Formula & Symmetry & System & Method & Remark & Result \\
\hline
HfO$_{2}$(001) (monoclinic, hydroxylated, bridging OH at 7.6 nm⁻²) & - & surface Hf atom (bonded to 6 O, and to N of the adsorbate; 1.0 Å below the adsorbate-free surface's top heavy atom) beside reacted Hf(NMe2)4 (turned into C8H25HfN4 (with H from the slab, on Hf and O)), surface coverage 0.95 nm⁻² & r²SCAN ΔSCF on r²SCAN+rVV10 geometries & its lab check passed, but had no case like this; other products may be lower; less sure for a transition metal in a compound & Hf 4f7/2 binding energy shift relative to the substrate peak 0.05 eV; initial-state Hf 4f7/2 chemical shift referenced to the substrate signal 0.04 eV; final-state component of the Hf 4f7/2 CLS (referenced to the substrate line) 0.01 eV \\
an O vacancy holding two H in amorphous InGaZnO4 & - & mean over sites & HISS + transition-state theory with r²SCAN prefactors & a learned potential made the glass; not checked against measurements; a larger cell would probably lower r2SCAN's barrier at some sites & log10 of the per-second rate, lowest barrier, for 2 M–H → H$_{2}$ at charge 0 and 100 °C -6.2; log10 of the per-second rate, lowest barrier, for 2 M–H → H$_{2}$ at charge 0 and 250 °C -0.7; log10 of the per-second rate, lowest barrier, for 2 M–H → H$_{2}$ at charge 0 and 400 °C 2.4 \\
the reaction H2* → 2 H* on Ru(0001) precovered with 1.3 PhEt per nm² & - & 1.59 nm² cell, PhEt: ethylbenzene & r²SCAN+rVV10//rev-vdW-DF2 & not checked against measurements & energy of reaction with all species adsorbed separately -0.73 eV \\
aqueous cleavage of the Si-N bond of Si(OPO(OH)2)(OH)2-NHSiH3 (a cluster model of nitride in phosphoric acid) by water (helped by H3PO4) & - & 3 additional explicit water molecules, 1 M etchant, associative mechanism & LC-ωPBE-D3(BJ)/SMD//B3LYP-D4 & this method missed its lab check; the change with temperature is unreliable; ωB97M-V's Si-N barriers are far below those from measured etch rates & log10 k (Eyring, per bond, k in s⁻¹, 80 °C, 1 M etchant) 9.0; log10 k (Eyring, per bond, k in s⁻¹, 160 °C, 1 M etchant) 7.5 \\
TiSi grain boundary (FeB structure type, asymmetric, 51°, planes (7 -1 2)/(5 -3 -2)) & - & - & DFT-r2SCAN & not checked against measurements; a lower structure may exist & GB energy 1.58 J/m2 \\
amorphous indium gallium zinc oxide with an atomic ratio of In:Ga:Zn = 4:2:3 & - & O atom (bonded to 2 In, 1 Ga and 1 Zn; 3.70 Å from the defect) at interstitial H (charge -1; as a hydroxyl; nearest metals Zn at 2.5 Å, In at 2.5 Å, In at 2.5 Å, In at 2.7 Å and Zn at 2.9 Å) & HSE06 on r²SCAN geometries & such values missed their lab check; a learned potential made the glass; it may ionize in a larger cell; metals trap two of the electrons, and in HSE06 such forms are almost never as stable as charge +1 & oxygen-17 quadrupolar coupling C_Q 1.82 MHz \\
H$_{2}$PO$_{4}$⁻-assisted hydrolysis of the Si–N bond in Si(NHSiH$_{3}$)$_{2}$(OH)-NHSiH$_{3}$ (a silicon nitride cluster model) in aqueous solution & - & 3 additional explicit water molecules, 1 M etchant, associative mechanism & ωB97M-V/C-PCM//B3LYP-D4 & this method missed its lab check; the change with temperature is unreliable; ωB97M-V's Si-N barriers are far below those from measured etch rates & log10 k (Eyring, per bond, k in s⁻¹, 80 °C, 1 M etchant) -0.9; log10 k (Eyring, per bond, k in s⁻¹, 160 °C, 1 M etchant) -0.2 \\
an adlayer of atomic Mo on Si-terminated Mo3Si(110) & - & 1.35 nm² cell & RPBE//rev-vdW-DF2 & not checked against measurements; lies above a mixture of thinner and denser layers in rev-vdW-DF2 & mean energy of formation per adsorbate from Mo(s) at 3.0 per nm² 0.74 eV; mean energy of formation per adsorbate from Mo(s) at 5.9 per nm² 0.61 eV; mean energy of formation per adsorbate from Mo(s) at 8.9 per nm² 0.60 eV; mean energy of formation per adsorbate from Mo(s) at 10.3 per nm² 0.57 eV; mean energy of formation per adsorbate from Mo(s) at 11.8 per nm² 0.53 eV; mean energy of formation per adsorbate from Mo(s) at 13.3 per nm² 0.51 eV \\
GeSi$_{3}$ & P-4m2, tetragonal & La replacing Si (La$_{Si}$), ordered alloy, 2g site coordinated by 2 Si and 2 Ge, mean distance 2.38 Å & DFT-HSE06 & - & r$_{min}$(La–Ge), charge state q = +1 2.81 Å; off-centre displacement of the La atom at charge +1 1.06 Å; r$_{min}$(La–Si), charge state q = 0 2.91 Å; off-centre displacement of the La atom at charge 0 1.00 Å; r$_{min}$(La–Si), charge state q = -1 2.82 Å; off-centre displacement of the La atom at charge -1 1.09 Å \\
InP (F-43m) with Ge on 3.12% of the In sites (6.1×10²⁰ cm⁻³) & - & periodic array of neutral dopants, at the undoped r2SCAN+rVV10 lattice, no spin-orbit coupling & TASK on r²SCAN geometries & not checked against measurements; its carriers are neither clearly free nor bound & total spin moment per impurity 0.81 Bohr magnetons; Ge local moment 0.17 Bohr magnetons; contribution of Ge's neighbours to the magnetic moment 0.24 Bohr magnetons \\
gas-phase reaction Ti(SiH3)(OMe)3 → Ti(OMe)3 + SiH3 & - & - & a collision-limit estimate on CCSD(T)//PBE0-D3(BJ) & not checked against measurements & upper-bound log10 k(p→∞) at 200 °C, with k in s⁻¹ -3.0; upper-bound log10 k(p→∞) at 300 °C, with k in s⁻¹ 1.1; upper-bound log10 k(p→∞) at 400 °C, with k in s⁻¹ 3.9 \\
regular O site near the interface between amorphous InGaZnO$_{4}$ and amorphous Al$_{2}$O$_{3}$ on top of it & - & 6.6 Å into the amorphous InGaZnO4 from interface 2, total charge +1, reaction: O-H → H on another O, sought towards the channel's middle & HISS & one path at one site in one model; may include a change elsewhere in the stack; the products have a lower arrangement; not checked against measurements & backward barrier 0.77 eV; ΔE$_{rxn}$ 0.81 eV \\
amorphous ternary oxide containing indium and zinc in a mole ratio of 1 to 3 & - & In atom (with a share of the trapped electrons; neighbours O at 2.14, 2.19 and 2.20 Å; nearest metal Zn at 2.86 Å; 1.7 Å from the defect) at an O vacancy (charge 0; the missing O was bonded to 1 In and 3 Zn; nearest metals In at 1.7 Å, Zn at 1.8 Å, Zn at 1.9 Å, Zn at 2.3 Å and Zn at 3.4 Å) & LAK ΔSCF on r²SCAN geometries & not checked against measurements; a learned potential made the glass & indium 3d core-level binding energy minus its mean value in the film without defects -0.38 eV \\
SiH$_{3}$F on MnP-type RhSi(011), Si-terminated, in the b < a < c axis setting & - & - & detailed balance with unit sticking on r²SCAN+rVV10//rev-vdW-DF2 & the same calculation in rev-vdW-DF2 missed its lab check on binding energies; some starts fell apart, so it may be short-lived & log10(k$_{d}$/s⁻¹) for desorption at 200 °C 7.4; log10(k$_{d}$/s⁻¹) for desorption at 300 °C 9.0; log10(k$_{d}$/s⁻¹) for desorption at 400 °C 10.0 \\
gas-phase addition MoO2(acac)2 + NH3 → MoO(acac)2(NH2)(OH) & - & acac: acetylacetonate & PBE0-D3(BJ)//ωB97X-D3(BJ) & not checked against measurements & enthalpy barrier at 298 K with respect to the free reactants on the singlet potential energy surface 127.1 kJ mol⁻¹ \\
short-circuited MoN/wz-GaN/MoN heterostructure (Mo-terminated electrodes, all layers (0001)-oriented) & - & 8 cation planes thick, NiAs-type MoN strained to fit the film, single domain, planes counted from the interface that the polarization points away from & r²SCAN+rVV10 & not checked against measurements; an interface reacted & avg. cation Bader charge, cation plane no. 1 1.57 e; avg. cation Bader charge, cation plane no. 2 1.62 e; avg. cation Bader charge, cation plane no. 3 1.62 e; avg. cation Bader charge, cation plane no. 4 1.62 e; avg. cation Bader charge, cation plane no. 5 1.62 e; avg. cation Bader charge, cation plane no. 6 1.62 e \\
CO* decomposition to C* and O* over carbon-covered Rh(111) (4.0 C adatoms per nm²) & - & in-plane cell area 1.01 nm² & harmonic transition-state theory on optB88-vdW//rev-vdW-DF2 & the same calculation in rev-vdW-DF2 missed its lab check on clean surfaces' barriers; the layer rearranges into a higher form than its reference, and a lower one may exist & log10 k$_{fwd}$ (s⁻¹) at 200 °C -23.4; log10 k$_{fwd}$ (s⁻¹) at 300 °C -17.3; log10 k$_{fwd}$ (s⁻¹) at 400 °C -12.9; log10 of the reverse rate constant in s⁻¹ at 300 °C, per site at unit coverages -0.9; log₁₀ of the reaction probability per gas-surface collision at 300 °C, without blocking by the layer -17.5 \\
Mo & Im-3m & cleavage through a sheet of interstitial H in the (100) plane, 20.14 H per nm² or 2 per primitive cell of the plane, neutral cell, cut between atomic planes 1.58 Å apart, with H on the relaxed surface after cleaving & DFT-r2SCAN & r2SCAN probably overstates the clean faces' magnetism & H Bader charge -0.46 e; minimum H-Mo distance 1.889 Å; vertical position of H with respect to the outermost host atom (positive outward) 1.04 Å \\
wurtzite zinc monoxide & - & Cu–vacancy defect pair (Cu$_{Zn}$–V$_{Zn}$), charge +1, spin 2, about C1 symmetry, nucleus: O with 3 Zn at 1.90 to 1.91 Å, 3.77 Å from the atom with the most spin & DD-PBE0 on HSE06 geometries & the ground state is unsure; sensitive to the k-mesh & Fermi contact hyperfine coupling a$_{iso}$ of ¹⁷O -3.00 MHz; oxygen-17 anisotropic hyperfine constant b, defined by A∥ = a + 2b -3.17 MHz; C$_{Q}$(¹⁷O) 2.02 MHz; Voronoi atomic spin population ρ 0.079 electrons \\
first transition state in the aqueous cleavage of the Si-F bond of Si(OH)2F-F by acid hydrolysis with H3O⁺ & - & 3 further explicit waters, etchant at 1 mol/L, associative path; at this point: Si-O forms & B3LYP-D4/C-PCM & - & Si–F(leaving group) distance 1.608 Å; magnitude of the imaginary wavenumber 82 cm⁻¹; silicon–oxygen separation along the forming bond 2.619 Å; attack angle relative to the bond to the leaving group 176 degrees \\
La-doped HfO$_{2}$/SiO$_{2}$ gate stack on Si(001) & - & mean line of the regular Si atoms inside the Si in a stack & HSE06 ΔSCF & one small model of the interface & Si 2p XPS peak position in binding energy (Si VBM at zero, calibrated to one measured peak) 99.15 eV \\
bismuth cluster containing 3 atoms, supported on tungsten(110) & - & lowest-energy 3D or upright configuration & r²SCAN+rVV10 & - & smallest Bi-Bi separation within the cluster 2.89 Å; shortest bond length to surface W 2.72 Å; Q$_{Bader}$ of the cluster -0.32 e; net spin magnetization of the cluster by Hirshfeld partitioning 0.0 Bohr magnetons; binding energy of the cluster to the surface, relative to the free cluster in the same frozen geometry (positive if bound) 5.92 eV \\
amorphous indium gallium zinc oxide with an atomic ratio of In:Ga:Zn = 2:1:1 & - & Ga atom (bonded to 4 O at 1.82 to 1.91 Å) (the higher in coupling of 2 such), melt-quench model no. 1, without defects & HSE06 on r²SCAN geometries & such values missed their lab check; a learned potential made the glass & gallium-71 quadrupolar coupling C_Q 21.3 MHz \\
bare Cu(111) surface & - & surface Cu atom (bonded to 9 Cu, and to O of the adsorbate; 0.1 Å above the adsorbate-free surface's top heavy atom) beside intact adsorbed BuOH, surface coverage 1.14 nm⁻² & r²SCAN+rVV10 & - & Cu-Cu bond length (min) 2.53 Å; longest Cu–Cu bond length 2.56 Å; d(Cu–O_ads) 2.17 Å \\
zinc-blende CdS & F-43m & Sn on Cd's site & DD-RSH-CAM & a charge may not be stable & zero-phonon energy for hole capture at a centre of charge +1 1.92 eV; reorganization energy for hole capture by the q = +1 defect 0.69 eV; average phonon energy for hole capture in charge state +1 34 meV; lower-bound estimate of the Huang–Rhys parameter S for hole trapping in charge state +1 20.6; classical activation energy for non-radiative capture of a hole by the defect with charge +1 0.55 eV; luminescence band maximum for radiative capture of a hole by the defect with charge +1 1.23 eV \\
iridium & Fm-3m, cubic & W diffusion by exchange with a vacancy, substitutional on the Ir site, paired with V_Ir & DFT-r2SCAN & not checked against measurements & E$_{m}$ (3D) 3.09 eV; highest saddle-point energy for solute jumps, relative to the most stable solute–vacancy pair 3.09 eV; solute–vacancy binding energy (positive = attractive) -0.10 eV \\
β-Ga2O3 & C2/m & N on O's site, threefold (two tetrahedral Ga neighbors) O site, charge -1, no free-carrier scattering, 1e20 defects/cm³ & r²SCAN + T-matrix and Boltzmann transport & this method missed its lab check on dopants that give free carriers; the defect's scattering is probably a little low & average rate of phonon scattering by defects at 1.5 THz 0.21 ns⁻¹; average rate of phonon scattering by defects at 2 THz 1.0 ns⁻¹; average rate of phonon scattering by defects at 3 THz 3.6 ns⁻¹; average rate of phonon scattering by defects at 4 THz 18 ns⁻¹; average rate of phonon scattering by defects at 6 THz 31 ns⁻¹ \\
gaseous MoPhF5⁻ & - & doublet, anion of: pentafluoro(phenyl)molybdenum & ωB97X-D3(BJ) & - & zero point energy (ZPE) 2.756 eV \\
the (11-28) twin boundary in WC-type TaN & - & - & DFT-r2SCAN & - & shortest distance between two nitrogen atoms 2.56 Å; minimum N-Ta distance 2.05 Å; shortest distance between two tantalum atoms 2.73 Å \\
low quartz (silicon(IV) oxide) & - & Au replacing Si (Au$_{Si}$), charge +1, spin 1, about C1 symmetry, nucleus: O with 1 Si at 1.67 Å and 1 Au at 1.89 Å, 1.89 Å from the atom with the most spin, mean of 2 alike & DD-PBE0 on HSE06 geometries & - & Fermi contact hyperfine coupling a$_{iso}$ of ¹⁷O -5.33 MHz; oxygen-17 anisotropic hyperfine constant b, defined by A∥ = a + 2b -33.8 MHz; C$_{Q}$(¹⁷O) -9.66 MHz; Voronoi atomic spin population ρ 0.375 electrons \\
amorphous indium gallium zinc oxide with an atomic ratio of In:Ga:Zn = 2:2:1 & - & Zn atom (bonded to 5 O at 1.99 to 2.43 Å), melt-quench model no. 6, without defects & DFT-r2SCAN & such values missed their lab check; a learned potential made the glass & ⁶⁷Zn C_Q -21.8 MHz; EFG asymmetry parameter η 0.53 \\
interstitial Cl in amorphous In2O3 & - & at a site where it rests at charge -1 as a chloride ion, with Cl bonded to In at 2.67 Å, In at 2.72 Å, In at 2.89 Å, In at 2.96 Å, Fermi level at the conduction band minimum, against ½Cl2 & HSE06 (relaxed in HSE06) & a learned potential made the glass; not checked against measurements; one site in one model & charged-state formation energy (q = -1) 0.26 eV \\